GaN, nearest-neighbor Ca_Ga–Hᵢ pair, charge 0, atom: N with 3 Ga at 1.89 to 1.90 Å and 1 Ca at 2.22 Å, 2.2 Å from the defect | DFT-r2SCAN | net Bader charge on N in the ground state: -1.67 e | defect-induced change in the Bader charge on nitrogen: -0.06 e
cubic O₃Y₂, nearest-neighbor N_O–Si_Y pair, charge 0, on the Y site with 6 O at 2.25 to 2.33 Å, atom: N with 1 Si at 1.74 Å and 3 Y at 2.43 to 2.48 Å, part of the defect | DFT-r2SCAN | net Bader charge on N in the ground state: -2.11 e
bare monoclinic HfO2(001), N atom (bonded to N, and to O and Hf of the surface) of intact adsorbed N2O, coverage 0.95 per nm² | r2SCAN on r2SCAN+rVV10 geometries (remark: the surface is metastable, as it has a lower form; less sure, as electrons probably drifted into a level that the hole pulls down) | Bader charge on core-ionised N, counting the hole's positive charge: -0.30 e | adsorbate Bader electron gain in the core-hole state (overstates charge transfer): 0.65
pristine Ni(111), N atom (in NH2; bonded to 2 H, and to 2 Ni of the surface; one of 2 alike) of the adsorbed product of the step N2H4 → NH2* + NH2* (N2H4 dissociates at its N-N bond), surface coverage 1.20 nm⁻² | r2SCAN on r2SCAN+rVV10 geometries (remark: the product may have lower forms) | net Bader charge of the nitrogen atom in the ground state: -1.21 e | Bader charge on core-ionised N, counting the hole's positive charge: -1.21 e | adsorbate Bader electron gain in the core-hole state (overstates charge transfer): 0.60
MgO, nearest-neighbor Ga_Mg–N_O pair, charge 0, atom: N with 1 Ga at 1.92 Å and 5 Mg at 2.09 to 2.13 Å, part of the defect | DFT-r2SCAN | net Bader charge on N in the ground state: -2.11 e
α-cristobalite SiO2(101) with 4.9 single silanols per nm², N atom (in CuH3N2; bonded to 2 H and N; donating an H bond to O) of the adsorbed product of the step O-Cu(hfac)* + N2H4 → O-Cu(NHNH2)* + Hhfac (earlier: Cu(hfac)2 binds at O-H and loses hfac as Hhfac), coverage 0.61 per nm² | r2SCAN on r2SCAN+rVV10 geometries (remark: the product may have lower forms) | net Bader charge of the nitrogen atom in the ground state: -0.74 e | Bader charge on core-ionised N, counting the hole's positive charge: -0.94 e | ground-state spin moment localized on N: 0.23 Bohr magnetons | local spin moment ms(N) with the core hole present: 0.05 Bohr magnetons | adsorbate Bader electron gain in the core-hole state (overstates charge transfer): 0.19
AlN, nearest-neighbor Sc_Al–V_N pair, charge state +1 | DFT-r2SCAN (remark: leaves out electrons in basins with no nucleus) | mean Bader charge on 2 N atoms at 3.6 Å from the defect centre: -2.40 e
clean (100) surface of TiN, N atom (in C12H29N3Ta; bonded to 2 C and Ta, and to Ti of the surface) of the adsorbed product of the step Ta(NtBu)(NEt2)3 → Ta(NtBu)(NEt2)2* + NEt2*, surface coverage 0.86 nm⁻² | r2SCAN on r2SCAN+rVV10 geometries (remark: the product may have lower forms) | net Bader charge of the nitrogen atom in the ground state: -1.29 e
AlCTi₂ in P6₃/mmc, no. 194, one N atom captured by the C monovacancy, N coordinated by 6 Ti | DFT-r2SCAN | Bader charge on N: -1.85 e | V_Bader(N): 11.4 Å³
bare Ag(111), N atom (in H3N2; bonded to 2 H and N, and to Ag of the surface) of the adsorbed product of the step N2H4 → NHNH2* + H* (N2H4 dissociates at a bond to H), coverage 0.87 per nm² | r2SCAN on r2SCAN+rVV10 geometries (remark: the product may have lower forms) | net Bader charge of the nitrogen atom in the ground state: -0.82 e | Bader charge on core-ionised N, counting the hole's positive charge: -0.95 e | adsorbate Bader electron gain in the core-hole state (overstates charge transfer): 0.50
CoSi₂ in Fm3̄m, no. 225, brittle cleavage along a (111) sheet of N solutes occupying Si lattice sites, fluorite structure, N sheet at 2.05 nm⁻², i.e. 1/4 per planar primitive cell, no net charge, cut through the 1.53 Å interlayer gap, Si outermost on both fracture faces, N present before cleaving | DFT-r2SCAN (remark: r2SCAN probably overstates the clean faces' magnetism) | Bader charge on N: -1.09 e | nearest N–Co separation: 1.823 Å | expansion perpendicular to the sheet: -0.07 Å
a-Ta₂O₅ functionalized with OH at 4.7 groups/nm², N atom (bonded to 2 H and C, and to Ta of the surface) of intact adsorbed aniline, surface coverage 0.79 nm⁻² | r2SCAN on r2SCAN+rVV10 geometries (remark: one small patch, and a learned potential made the glass; the surface is metastable, as it has a lower form) | net Bader charge of the nitrogen atom in the ground state: -1.26 e | Bader charge on core-ionised N, counting the hole's positive charge: -1.28 e | adsorbate Bader electron gain in the core-hole state (overstates charge transfer): 0.16
h-BN, nearest-neighbor B_N–N_B pair, at the experimental lattice parameters, charge state 0 | DFT-r2SCAN (remark: the vacancy's electrons may be shared out unevenly) | Bader charge of one N atom 0.5 Å from the defect center: -1.45 e | Bader charge of one B atom 1.1 Å from the defect center: 1.52 e | Bader charge of one B atom 1.4 Å from the defect center: 2.18 e | Bader charge of one N atom 2.0 Å from the defect center: -1.48 e | Bader charge of one B atom 2.1 Å from the defect center: 1.40 e | mean Bader charge on 2 N atoms at 2.4 Å from the defect centre: -2.22 e
amorphous Si2N2O with 1.7 NH2, 3.4 OH and 3.4 NH per nm², surface N atom (bonded to H and 3 Si; donating an H bond to O; 2.0 Å below the adsorbate-free surface's top heavy atom) beside intact adsorbed HfI4, coverage 0.85 per nm² | r2SCAN on r2SCAN+rVV10 geometries (remark: one small patch, and a learned potential made the glass; the surface is metastable, as it has a lower form; a bond of the surface opens) | net Bader charge of the nitrogen atom in the ground state: -2.08 e | Bader charge on core-ionised N, counting the hole's positive charge: -1.65 e
Ru(0001)-p(2×2)-O (θ = 1/4, hcp sites), N atom (in C8H20N2Si; bonded to 2 C and Si, and to Ru of the surface) of reacted SiH2(NEt2)2 (split into C8H20N2Si (on O and Ru) and 2 × H (on Ru)), surface coverage 0.57 nm⁻² | r2SCAN on r2SCAN+rVV10 geometries (remark: other products may be lower) | net Bader charge of the nitrogen atom in the ground state: -1.40 e | Bader charge on core-ionised N, counting the hole's positive charge: -1.29 e | adsorbate Bader electron gain in the core-hole state (overstates charge transfer): 0.56
bare Cu(100), N atom (in N2; bonded to N, and to Cu of the surface) of reacted N2O (split into N2 (on Cu) and O (on Cu)), coverage 0.99 per nm² | r2SCAN on r2SCAN+rVV10 geometries (remark: other products may be lower) | net Bader charge of the nitrogen atom in the ground state: -0.35 e | Bader charge on core-ionised N, counting the hole's positive charge: -0.79 e | adsorbate Bader electron gain in the core-hole state (overstates charge transfer): 0.98
(1̄11)-oriented monoclinic ZrO₂ after surface hydroxylation (4.5 × 10¹⁴ OH/cm² in bridging sites), N atom (in C16H41HfN4; bonded to 2 C and Hf; N-C 1.46 to 1.47 Å, N-Hf 2.03 Å) of reacted Hf(NEt2)4 (turned into C16H41HfN4 (with H from the slab, on O)), surface coverage 0.56 nm⁻² | r2SCAN on r2SCAN+rVV10 geometries (remark: other products may be lower) | net Bader charge of the nitrogen atom in the ground state: -1.28 e | Bader charge on core-ionised N, counting the hole's positive charge: -1.20 e | adsorbate Bader electron gain in the core-hole state (overstates charge transfer): 0.08
pristine Ta(110), N atom (bonded to 5 Ta of the surface) of reacted NO (split into N (on Ta) and O (on Ta)), surface coverage 0.81 nm⁻² | r2SCAN on r2SCAN+rVV10 geometries (remark: other products may be lower) | net Bader charge of the nitrogen atom in the ground state: -1.69 e | Bader charge on core-ionised N, counting the hole's positive charge: -1.40 e | adsorbate Bader electron gain in the core-hole state (overstates charge transfer): 0.70
bare θ-TaN(0001), ending in Ta, N atom (in C4H12NSi; bonded to 2 C and Si, and to Ta of the surface) of reacted SiMe2(NMe2)2 (split into C4H12NSi (on Ta) and C2H6N (on Ta)), surface coverage 1.12 nm⁻² | r2SCAN on r2SCAN+rVV10 geometries (remark: the surface is metastable, as it has a lower form; other products may be lower) | net Bader charge of the nitrogen atom in the ground state: -1.49 e | Bader charge on core-ionised N, counting the hole's positive charge: -1.33 e | adsorbate Bader electron gain in the core-hole state (overstates charge transfer): 0.65
clean Ge(100)-p(2×2) with buckled dimers, N atom (bonded to 2 C and Zr, and to Ge of the surface; one of 2 alike) of intact adsorbed ZrCp(NMe2)3, surface coverage 0.78 nm⁻² | r2SCAN on r2SCAN+rVV10 geometries | net Bader charge of the nitrogen atom in the ground state: -1.28 e | Bader charge on core-ionised N, counting the hole's positive charge: -1.22 e | adsorbate Bader electron gain in the core-hole state (overstates charge transfer): 0.31 | range of initial-state N 1s core-level shifts among like atoms (max − min): 0.09 eV
bare diamond(100), with symmetric dimers (2×1), N atom (in C8H23HfN4; bonded to 2 C and Hf; N-C 1.45 to 1.46 Å, N-Hf 2.07 Å; one of 2 alike) of reacted Hf(NMe2)4 (split into C8H23HfN4 (on C) and H (on C)), surface coverage 0.99 nm⁻² | r2SCAN on r2SCAN+rVV10 geometries (remark: other products may be lower) | net Bader charge of the nitrogen atom in the ground state: -1.27 e | Bader charge on core-ionised N, counting the hole's positive charge: -1.20 e | adsorbate Bader electron gain in the core-hole state (overstates charge transfer): 0.21
α-Al₂O₃ in R3̄c, no. 167, nearest-neighbor Ca_Al–N_O pair, charge 0, atom: N with 1 O at 1.60 Å, 3 Al at 1.87 to 1.93 Å and 1 Ca at 2.21 Å, part of the defect | DFT-r2SCAN | net Bader charge on N in the ground state: -1.32 e
bare NiSi(010), in the setting Pnma, whose b is the shortest axis, N atom (bonded to 2 C and Ta, and to Si of the surface) of intact adsorbed Ta(NMe2)5, coverage 0.44 per nm² | r2SCAN on r2SCAN+rVV10 geometries (remark: the thin slab distorts; the surface is metastable, as it has a lower form; at best metastable, as a reacted form is lower) | net Bader charge of the nitrogen atom in the ground state: -1.42 e | Bader charge on core-ionised N, counting the hole's positive charge: -1.28 e | adsorbate Bader electron gain in the core-hole state (overstates charge transfer): 0.49
β-Si3N4(0001) with 6.0 NH2 and 6.0 NH per nm², surface N atom (bonded to H and Si, and to Si of the adsorbate; donating an H bond to N; 0.1 Å above the adsorbate-free surface's top heavy atom) beside the adsorbed product of the step N-SiH(NMe2)2* + H → N-Si(NMe2)2* + H2 (earlier: SiH(NMe2)3 binds at N-H and loses NMe2 as HNMe2), coverage 0.67 per nm² | r2SCAN on r2SCAN+rVV10 geometries (remark: the product may have lower forms) | net Bader charge of the nitrogen atom in the ground state: -2.00 e | Bader charge on core-ionised N, counting the hole's positive charge: -1.60 e